First-principles data

We ran RPBE on r2SCAN+rVV10 geometries on (111)-oriented polar orthorhombic Hf₀.₅Zr₀.₅O₂ (space group Pca2_1) between short-circuited (0001)-oriented ruthenium electrodes (6 cation planes thick, ordered alloy, hcp Ru strained to fit the film, abrupt single-domain model, polarization counted from cubic fluorite, with 1/2 O added for each outermost cation at its top interface, at the top electrode) (remark: the same calculation in r2SCAN+rVV10 missed its lab check; includes any change in the interface's bonding) and found that its ΔΦB for electrons (P away from electrode − P toward electrode) is -0.12 eV.

We ran PBEsol with a finer k-mesh on r2SCAN+rVV10 geometries on a shorted capacitor of polar (Pca21) Hf0.5Zr0.5O2 (111) between V-ended VN(111) electrodes (6 cation planes thick, ordered alloy, rock-salt VN strained to fit the film, abrupt single-domain model, polarization counted from cubic fluorite) (remark: the same calculation in r2SCAN+rVV10 missed its lab check; the electrode is strained by up to 6.9%; an electrode reconstructed; includes any change in the interface's bonding) and found that its ΔΦB for electrons (P away from electrode − P toward electrode) is 0.09 eV.

We ran PBEsol on r2SCAN+rVV10 geometries on a shorted BaTiO₃ FeCAP (P4mm phase, (001) orientation) with SrO-terminated SrRuO₃(001) on both sides (17 cation planes thick, ending in TiO2, cubic perovskite SrRuO3 strained to fit the film, abrupt single-domain model, with Hf in place of all the outermost cations at its top interface, at the top electrode) (remark: the same calculation in r2SCAN+rVV10 missed its lab check; a band edge may be pinned at the Fermi level; includes any change in the interface's bonding) and found that its ΔΦB for electrons (P away from electrode − P toward electrode) is 0.58 eV.

When a shorted capacitor of polar (Pca21) Hf0.5Zr0.5O2 (001) between Ti-ended TiN(111) electrodes (6 cation planes thick, ordered alloy, rock-salt TiN strained to fit the film, abrupt single-domain model, polarization counted from cubic fluorite) is calculated with PBEsol on r2SCAN+rVV10 geometries (remark: the same calculation in r2SCAN+rVV10 missed its lab check; the film is so thin that its interfaces distort its middle; includes any change in the interface's bonding), the ΔΦB for electrons (P away from electrode − P toward electrode) is 0.31 eV.

We ran TASK on r2SCAN+rVV10 geometries on (001)-oriented polar orthorhombic Hf₀.₅Zr₀.₅O₂ (space group Pca2_1) between short-circuited (110)-oriented molybdenum electrodes (8 cation planes thick, ordered alloy, bcc Mo strained to fit the film, abrupt single-domain model, polarization counted from cubic fluorite, with 1/2 H added for each outermost cation at its top interface, at the top electrode) (remark: the same calculation in r2SCAN+rVV10 missed its lab check; includes any change in the interface's bonding) and found that its ΔΦB for electrons (P away from electrode − P toward electrode) is -0.29 eV.

When (001)-oriented polar orthorhombic ZrO₂ (space group Pca2_1) between short-circuited (111)-oriented rhodium electrodes (8 cation layers thick, fcc Rh strained to match the film, abrupt interfaces, single domain, polarization referenced to cubic fluorite) is calculated with PBEsol on r2SCAN+rVV10 geometries (remark: the same calculation in r2SCAN+rVV10 missed its lab check; includes any change in the interface's bonding), the ΔΦB for electrons (P away from electrode − P toward electrode) is -0.34 eV.

When (001)-oriented polar orthorhombic Hf₀.₅Zr₀.₅O₂ (space group Pca2_1) between short-circuited (110)-oriented tungsten electrodes (8 cation planes thick, ordered alloy, bcc W strained to fit the film, abrupt single-domain model, polarization counted from cubic fluorite, with 1/2 O removed and 1/2 N added for each outermost cation at its top interface, at the top electrode) is calculated with RPBE on r2SCAN+rVV10 geometries (remark: the same calculation in r2SCAN+rVV10 missed its lab check; includes any change in the interface's bonding), the ΔΦB for electrons (P away from electrode − P toward electrode) is 0.42 eV.

We ran PBEsol on r2SCAN+rVV10 geometries on a shorted capacitor of polar (Pca21) HfO2 (001) between O-ended RuO2(100) electrodes (8 cation planes thick, rutile RuO2 strained to fit the film, abrupt single-domain model, polarization counted from cubic fluorite) (remark: the same calculation in r2SCAN+rVV10 missed its lab check; an electrode reconstructed; sensitive to spin; includes any change in the interface's bonding) and found that its ΔΦB for electrons (P away from electrode − P toward electrode) is 1.55 eV.

When a parallel-plate capacitor of wurtzite-type Al₀.₆₇Sc₀.₃₃N(0001) with both Nb(110) plates grounded (thickness 8 cation layers, zigzag-chain ordering of the minority cation, bcc-Nb strained to the film's in-plane lattice, single domain, abrupt interfaces) is calculated with LDA on r2SCAN+rVV10 geometries (remark: the same calculation in r2SCAN+rVV10 missed its lab check; the electrode is strained by up to 5.1%; includes any change in the interface's bonding), the ΔΦB for electrons (P away from electrode − P toward electrode) is -0.06 eV.

We ran RPBE on r2SCAN+rVV10 geometries on a shorted capacitor of tetragonal (P4mm) BaTiO3 (001) between Co-ended CoAl(001) electrodes (16 cation planes thick, ending in TiO2 below and BaO above, CsCl-type CoAl strained to fit the film, abrupt single-domain model, at the bottom electrode) (remark: the same calculation in r2SCAN+rVV10 missed its lab check; carriers spilled into the film in r2SCAN+rVV10, so barriers and fields reflect a pinned band edge, not the interface; sensitive to spin; includes any change in the interface's bonding) and found that its ΔΦB for electrons (P away from electrode − P toward electrode) is 0.56 eV.

We ran RPBE on r2SCAN+rVV10 geometries on ferroelectric t-PbTiO₃(001) (P4mm) between (001)-oriented platinum plates with no voltage across them (17 cation planes thick, ending in PbO, fcc Pt strained to fit the film, single domain, with Ba in place of all the outermost cations at its top interface, at the bottom electrode) (remark: the same calculation in r2SCAN+rVV10 missed its lab check; carriers spilled into the film in r2SCAN+rVV10, so barriers and fields reflect a pinned band edge, not the interface; an interface reacted; includes any change in the interface's bonding) and found that its ΔΦB for electrons (P away from electrode − P toward electrode) is 0.24 eV.

We ran RPBE on r2SCAN+rVV10 geometries on a shorted capacitor of polar (Pca21) Hf0.5Zr0.5O2 (001) between Si-ended CoSi2(001) electrodes (8 cation planes thick, ordered alloy, fluorite-type CoSi2 strained to fit the film, abrupt single-domain model, polarization counted from cubic fluorite, with 1 O removed for each outermost cation at its top interface, at the bottom electrode) (remark: the same calculation in r2SCAN+rVV10 missed its lab check; the electrode is strained by up to 5.1%; includes any change in the interface's bonding) and found that its ΔΦB for electrons (P away from electrode − P toward electrode) is -0.21 eV.

We ran r2SCAN+rVV10 on a wurtzite AlN (0001) film sandwiched between short-circuited RuO₂-terminated SrRuO₃(001) electrodes (8 cation planes thick, cubic perovskite SrRuO3 strained to fit the film, single domain) (remark: this method missed its lab check; an electrode reconstructed; an interface reacted; sensitive to spin; includes any change in the interface's bonding) and found that its ΔΦB for electrons (P away from electrode − P toward electrode) is 0.89 eV, its n-type SBH difference between polarization states (away from minus toward the electrode, scaled to large film thickness) is 0.92 eV and its effective electrode screening length (λ_eff) is 0.030 Å.

We ran TASK on r2SCAN+rVV10 geometries on (111)-oriented polar orthorhombic Hf₀.₅Zr₀.₅O₂ (space group Pca2_1) between short-circuited (0001)-oriented titanium electrodes (hcp titanium strained onto a cation-ordered film of 6 cation planes, sharp-interface monodomain model, polarization relative to the cubic CaF₂-type structure) (remark: the same calculation in r2SCAN+rVV10 missed its lab check; the electrode is strained by up to 7.9%; an electrode reconstructed; includes any change in the interface's bonding) and found that its ΔΦB for electrons (P away from electrode − P toward electrode) is -0.17 eV.

We ran PBEsol with a finer k-mesh on r2SCAN+rVV10 geometries on (001)-oriented polar orthorhombic Hf₀.₅Zr₀.₅O₂ (space group Pca2_1) between short-circuited molybdenum-terminated MoN(0001) electrodes (single-domain ordered-alloy film of 8 cation layers, abrupt interfaces, NiAs-type MoN coherently strained to the film, cubic fluorite as the polarization reference) (remark: the same calculation in r2SCAN+rVV10 missed its lab check; the electrode is strained by up to 8.1%; includes any change in the interface's bonding) and found that its ΔΦB for electrons (P away from electrode − P toward electrode) is -0.68 eV.

We ran PBEsol on r2SCAN+rVV10 geometries on a parallel-plate capacitor of wurtzite-type Al₀.₆₇Sc₀.₃₃N(0001) with both Al(111) plates grounded (8 cation planes thick, ordered alloy with zigzag chains of the rarer cation, fcc Al strained to fit the film, abrupt single-domain model, with 1/3 H added for each outermost cation at its top interface, at the top electrode) (remark: the same calculation in r2SCAN+rVV10 missed its lab check; an electrode reconstructed; includes any change in the interface's bonding) and found that its ΔΦB for electrons (P away from electrode − P toward electrode) is 0.13 eV.

We ran PBEsol on r2SCAN+rVV10 geometries on a parallel-plate capacitor of wurtzite-type AlN(0001) with both Cu(110) plates grounded (8 cation layers thick, fcc Cu strained to match the film, abrupt interfaces, single domain) (remark: the same calculation in r2SCAN+rVV10 missed its lab check; includes any change in the interface's bonding) and found that its ΔΦB for electrons (P away from electrode − P toward electrode) is 1.10 eV.

When a tetragonal P4mm KNbO₃(001) slab between two Ru-terminated RuAl(001) contacts held at the same potential (17 cation planes with NbO₂ outermost, RuAl (structure type CsCl) strained to the film's in-plane cell, sharp-interface monodomain model) is calculated with TASK on r2SCAN+rVV10 geometries (remark: the same calculation in r2SCAN+rVV10 missed its lab check; the electrode is strained by up to 5.8%; sensitive to the k-mesh; carriers spilled into the film in r2SCAN+rVV10, so barriers and fields reflect a pinned band edge, not the interface; includes any change in the interface's bonding), the ΔΦB for electrons (P away from electrode − P toward electrode) is 1.02 eV.

We ran RPBE on r2SCAN+rVV10 geometries on a short-circuited TiC(111)/Al₀.₆₇Sc₀.₃₃N(0001)/TiC(111) capacitor with a wurtzite film and Ti-terminated electrodes (tFE = 8 cation layers, ordered alloy (minority-cation zigzag chains), B1-TiC strained to match the FE, single domain, abrupt electrode/FE interfaces) (remark: the same calculation in r2SCAN+rVV10 missed its lab check; the electrode is strained by up to 7.1%; a band edge is near the Fermi level in r2SCAN+rVV10, so carriers may spill into the film; includes any change in the interface's bonding) and found that its ΔΦB for electrons (P away from electrode − P toward electrode) is 0.40 eV.

We ran spin-polarized r2SCAN+rVV10 on geometries relaxed without spin on a shorted capacitor of wurtzite AlN (0001) between O-ended IrO2(100) electrodes (8 cation planes thick, rutile IrO2 strained to fit the film, single domain) (remark: the same calculation in r2SCAN+rVV10 missed its lab check; an electrode reconstructed; an interface reacted; includes any change in the interface's bonding) and found that its ΔΦB for electrons (P away from electrode − P toward electrode) is 0.30 eV.

When (001)-oriented polar orthorhombic ZrO₂ (space group Pca2_1) between short-circuited boron-terminated ZrB₂(0001) electrodes (thickness 8 cation planes, AlB₂-structured ZrB₂ strained in plane to the ferroelectric, atomically sharp interfaces, monodomain, polarization with respect to the cubic fluorite phase) is calculated with RPBE on r2SCAN+rVV10 geometries (remark: the same calculation in r2SCAN+rVV10 missed its lab check; includes any change in the interface's bonding), the ΔΦB for electrons (P away from electrode − P toward electrode) is -0.14 eV.

When ferroelectric t-BaTiO₃(001) (P4mm) between (001)-oriented iron plates with no voltage across them (17 cation planes with BaO outermost, Fe in the bcc structure strained to the film's in-plane cell, sharp-interface monodomain model) is calculated with LDA on r2SCAN+rVV10 geometries (remark: the same calculation in r2SCAN+rVV10 missed its lab check; sensitive to the k-mesh; carriers spilled into the film in r2SCAN+rVV10, so barriers and fields reflect a pinned band edge, not the interface; includes any change in the interface's bonding), the ΔΦB for electrons (P away from electrode − P toward electrode) is 0.01 eV.

We ran r2SCAN+rVV10 on a short-circuited RuO₂(100)/AlN(0001)/RuO₂(100) capacitor with a wurtzite film and O-terminated electrodes (8 cation layers, rutile RuO₂ strained to match the film, single-domain state) (remark: this method missed its lab check; an electrode reconstructed; an interface reacted; includes any change in the interface's bonding) and found that its ΔΦB for electrons (P away from electrode − P toward electrode) is 1.47 eV, its n-type SBH difference between polarization states (away from minus toward the electrode, scaled to large film thickness) is 1.56 eV and its effective electrode screening length (λ_eff) is 0.051 Å.

We ran TASK on r2SCAN+rVV10 geometries on ferroelectric t-BaTiO₃(001) (P4mm) between (001)-oriented platinum plates with no voltage across them (17-cation-layer film, BaO termination, biaxial epitaxial strain of -2%, fcc-Pt strained to the film lattice, abrupt monodomain model) (remark: the same calculation in r2SCAN+rVV10 missed its lab check; includes any change in the interface's bonding) and found that its ΔΦB for electrons (P away from electrode − P toward electrode) is -0.49 eV.

When (001)-oriented polar orthorhombic HfO₂ (space group Pca2_1) between short-circuited (0001)-oriented hafnium electrodes (thickness 8 cation layers, hcp-Hf strained to the film's in-plane lattice, single domain, abrupt interfaces, cubic fluorite as the polarization reference) is calculated with TASK on r2SCAN+rVV10 geometries (remark: the same calculation in r2SCAN+rVV10 missed its lab check; the electrode is strained by up to 5.6%; includes any change in the interface's bonding), the ΔΦB for electrons (P away from electrode − P toward electrode) is -0.45 eV.

When a shorted capacitor of tetragonal (P4mm) BaTiO3 (001) between Rh(001) electrodes (17 cation planes thick, ending in BaO, fcc Rh strained to fit the film, abrupt single-domain model) is calculated with PBEsol on r2SCAN+rVV10 geometries (remark: the same calculation in r2SCAN+rVV10 missed its lab check; a band edge may be pinned at the Fermi level; includes any change in the interface's bonding), the ΔΦB for electrons (P away from electrode − P toward electrode) is -0.35 eV.

When ferroelectric t-PbTiO₃(001) (P4mm) between (001)-oriented copper plates with no voltage across them (17 cation planes thick, ending in PbO, fcc Cu strained to fit the film, abrupt single-domain model) is calculated with PBEsol on r2SCAN+rVV10 geometries (remark: the same calculation in r2SCAN+rVV10 missed its lab check; the electrode is strained by up to 8.7%; a band edge is near the Fermi level in r2SCAN+rVV10, so carriers may spill into the film; includes any change in the interface's bonding), the ΔΦB for electrons (P away from electrode − P toward electrode) is 1.02 eV.

We ran PBEsol with a finer k-mesh on r2SCAN+rVV10 geometries on an MFM capacitor at 0 V (ferroelectric: Pca21 HfO₂ (111), both electrodes: Cu (111)) (6 cation layers thick, fcc Cu strained to match the film, abrupt interfaces, single domain, polarization referenced to cubic fluorite) (remark: the same calculation in r2SCAN+rVV10 missed its lab check; the electrode is strained by up to 6.2%; an electrode reconstructed; includes any change in the interface's bonding) and found that its ΔΦB for electrons (P away from electrode − P toward electrode) is 0.17 eV.

We ran r2SCAN+rVV10 on an MFM capacitor at 0 V (ferroelectric: Pca21 Hf₀.₅Zr₀.₅O₂ (001), both electrodes: Ir (001)) (8 cation planes in the ordered alloy film, lattice mismatch taken up by straining the fcc iridium, sharp-interface monodomain model, polarization relative to the cubic fluorite parent) (remark: this method missed its lab check; the electrode is strained by up to 7.4%; an electrode reconstructed; includes any change in the interface's bonding) and found that its ΔΦB for electrons (P away from electrode − P toward electrode) is -0.48 eV, its n-type SBH difference between polarization states (away from minus toward the electrode, scaled to large film thickness) is -0.42 eV and its effective electrode screening length (λ_eff) is -0.034 Å.

We ran r2SCAN+rVV10 on a wurtzite GaN(0001) capacitor with Zr-terminated ZrB₂(0001) electrodes under short-circuit boundary conditions (8 cation planes in the film, lattice mismatch taken up by straining the AlB₂-type ZrB₂, sharp-interface monodomain model) (remark: this method missed its lab check; carriers spilled into the film in r2SCAN+rVV10, so barriers and fields reflect a pinned band edge, not the interface; includes any change in the interface's bonding) and found that its ΔΦB for electrons (P away from electrode − P toward electrode) is -1.67 eV, its n-type SBH difference between polarization states (away from minus toward the electrode, scaled to large film thickness) is -1.57 eV and its effective electrode screening length (λ_eff) is -0.052 Å.

We ran PBEsol on r2SCAN+rVV10 geometries on a short-circuited TiN(111)/AlN(0001)/TiN(111) capacitor with a wurtzite film and N-terminated electrodes (8 cation monolayers, single-domain state, abrupt contacts to rs-TiN strained onto the film) (remark: the same calculation in r2SCAN+rVV10 missed its lab check; an electrode reconstructed; sensitive to the k-mesh; includes any change in the interface's bonding) and found that its ΔΦB for electrons (P away from electrode − P toward electrode) is -0.37 eV.

We ran TASK on r2SCAN+rVV10 geometries on a parallel-plate capacitor of wurtzite-type AlN(0001) with both W(110) plates grounded (single-domain film of 6 cation layers, sharp interfaces, bcc W electrodes strained to the film lattice) (remark: the same calculation in r2SCAN+rVV10 missed its lab check; the film is so thin that its interfaces distort its middle; includes any change in the interface's bonding) and found that its ΔΦB for electrons (P away from electrode − P toward electrode) is -0.92 eV.